Calculated properties

Compound, Case, Theory, Remark, ⁶⁷Zn NMR quadrupolar coupling parameter C_Q [MHz], Electric-field-gradient (EFG) asymmetry η
amorphous InGaZnO4 (cooled at 3 K/ps), "Zn atom (bonded to 5 O; 3.84 Å from the defect) at an O vacancy holding one H (charge +1; as H on metal; the missing O was bonded to 1 In, 1 Ga and 2 Zn; nearest metals Zn at 1.7 Å, Zn at 1.8 Å, Ga at 2.1 Å, In at 3.0 Å and Zn at 3.2 Å)", r2SCAN meta-GGA, such values missed their lab check; a learned potential made the glass; includes a lasting rearrangement of the glass, 12.1, 0.56